Computed values

At the HSE06 hybrid DFT level, Cd3Zn2SeSTe3 (space group Cm) shows a density of 5.473 g/cm3, an average nearest-neighbor distance of 2.592 angstrom, an a of 14.42 angstrom, a unit-cell edge length b of 4.339 angstrom, a c-axis length of 10.76 angstrom and a lattice parameter β (conventional cell) of 119.8 °.

According to r2SCAN meta-GGA, TiWCN (space group Amm2) has a density of 10.51 g/cm3, an average nearest-neighbor distance of 2.154 angstrom, an a of 2.900 angstrom, a unit-cell edge length b of 5.574 angstrom, a c-axis length of 10.08 angstrom and a ⟨d⟩ from the Ti site to its 6 NNs of 2.201 angstrom.

At the r2SCAN meta-GGA level, Mg3CdTe3S (space group R3m) shows a density of 4.006 g/cm3, an average nearest-neighbor distance of 2.624 angstrom, an a of 8.904 angstrom, a c-axis length of 10.87 angstrom, an average distance d_avg from Te to the 4 nearest atoms of 2.793 angstrom and an average distance d_avg from S to the 4 nearest atoms of 2.536 angstrom.

According to r2SCAN meta-GGA, Hg2MgSSe2 (space group P3m1) has a density of 6.253 g/cm3, an average nearest-neighbor distance of 2.582 angstrom, an a of 4.260 angstrom, a c-axis length of 20.80 angstrom and a ⟨d⟩ from the Mg site to its 4 NNs of 2.548 angstrom.

At the HSE06 hybrid DFT level, BaSr2Pb3Se6 (space group C2/m) shows a density of 6.247 g/cm3, an average nearest-neighbor distance of 3.086 angstrom, an a of 7.714 angstrom, a unit-cell edge length b of 13.35 angstrom, a c-axis length of 7.710 angstrom and a lattice parameter β (conventional cell) of 109.5 °.

At the rVV10 level, WSn2S2Se4 (space group P3m1) shows a density of 6.120 g/cm3, an average nearest-neighbor distance of 2.645 angstrom, an a of 3.720 angstrom, a c-axis length of 18.14 angstrom and a ⟨d⟩ from the W site to its 6 NNs of 2.581 angstrom.

According to r2SCAN meta-GGA, Mg2CdSc6Ga3 (space group Cmmm) has a density of 4.329 g/cm3, an average nearest-neighbor distance of 2.943 angstrom, an a of 4.854 angstrom, a unit-cell edge length b of 14.56 angstrom, a c-axis length of 6.945 angstrom and a ⟨d⟩ from the Ga site to its 8 NNs of 2.914 angstrom.

At the r2SCAN+rVV10 level, PtMnS4 (space group P2/m) (remark: not the ground state) shows a density of 5.557 g/cm3, an average nearest-neighbor distance of 2.359 angstrom, an a of 5.485 angstrom, a unit-cell edge length b of 3.461 angstrom, a c-axis length of 5.955 angstrom and a lattice parameter β (conventional cell) of 90.27 °.

At the HSE06 hybrid DFT level, K2OsO2Br2Cl2 (space group Fmmm) shows a density of 3.658 g/cm3, an average nearest-neighbor distance of 2.425 angstrom, an a of 8.996 angstrom, a unit-cell edge length b of 10.10 angstrom, a c-axis length of 10.62 angstrom and an average Cl nearest-neighbor distance of 2.396 angstrom.

At the r2SCAN meta-GGA level, MgCd3Pd6Si2 (space group R3m) shows a density of 8.959 g/cm3, an average nearest-neighbor distance of 2.566 angstrom, an a of 5.492 angstrom, a c-axis length of 22.48 angstrom, an average distance d_avg from Mg to the 16 nearest atoms of 3.080 angstrom and an average distance d_avg from Cd to the 16 nearest atoms of 3.085 angstrom.

At the DFT (PBEsol) level, Ba2Cu2CoO2Se2 (space group I4/mmm) shows a density of 6.856 g/cm3, an average nearest-neighbor distance of 2.350 angstrom, an a of 3.931 angstrom, a c-axis length of 20.40 angstrom and a ⟨d⟩ from the Cu site to its 8 NNs of 2.619 angstrom.

According to r2SCAN meta-GGA, Ag2GaAl2 (space group P2/m) has a density of 6.295 g/cm3, an average nearest-neighbor distance of 2.698 angstrom, an a of 4.440 angstrom, a unit-cell edge length b of 2.826 angstrom, a c-axis length of 7.176 angstrom and a lattice parameter β (conventional cell) of 96.07 °.

At the r2SCAN meta-GGA level, W2Co (space group Cmmm) shows a density of 16.87 g/cm3, an average nearest-neighbor distance of 2.575 angstrom, an a of 3.908 angstrom, a unit-cell edge length b of 11.86 angstrom, a c-axis length of 3.626 angstrom and a ⟨d⟩ from the Co site to its 8 NNs of 2.620 angstrom.

According to r2SCAN meta-GGA, LiYRhP (space group F-43m) has a density of 6.148 g/cm3, an average nearest-neighbor distance of 2.721 angstrom, an a of 6.284 angstrom and a ⟨d⟩ from the P site to its 8 NNs of 2.721 angstrom.

At the r2SCAN meta-GGA level, Co2NiMgN (space group P4/mmm) shows a density of 6.573 g/cm3, an average nearest-neighbor distance of 2.049 angstrom, an a of 3.781 angstrom, a c-axis length of 3.797 angstrom and a ⟨d⟩ from the Mg site to its 12 NNs of 2.677 angstrom.

At the r2SCAN meta-GGA level, SiGe7 (space group P-4m2) shows a density of 4.963 g/cm3, an average nearest-neighbor distance of 2.437 angstrom, an a of 3.990 angstrom, a c-axis length of 11.28 angstrom and a ⟨d⟩ from the Si site to its 4 NNs of 2.417 angstrom.